Q: What does r2SCAN meta-GGA give for the (01-18) surface of Zr3TiN4 in R-3m?
A: The vacuum work function is 2.2 eV.

Task: estimate the r2SCAN meta-GGA result for the (100) surface of cubic perovskite SrTaO3 in Pm-3m.
Answer: vacuum work function 2.5 eV

Task: estimate the r2SCAN+D4 result for ZrTe2Se(102) in P21/m, monoclinic.
Answer: vacuum work function 4.6 eV

Task: estimate the r2SCAN meta-GGA result for the (131) surface of C49 HfSi2 in Cmcm.
Answer: vacuum work function 4.4 eV
In experiments on HfSi2 (Cmcm), the work function is 4.51 eV (298 K).

Q: What does r2SCAN meta-GGA give for half-Heusler LuNiBi(110) in F-43m, cubic (no spin)?
A: The vacuum work function is 3.6 eV.

Q: What does DFT (PBEsol) give for LiAl3(10-11) in R-3m, rhombohedral?
A: The vacuum work function is 4.0 eV.

Task: estimate the r2SCAN meta-GGA result for the (151) surface of AcPb3 in Cmcm.
Answer: vacuum work function 3.4 eV

Task: estimate the r2SCAN meta-GGA result for HfTiNb2(110) in F-43m, cubic.
Answer: vacuum work function 4.3 eV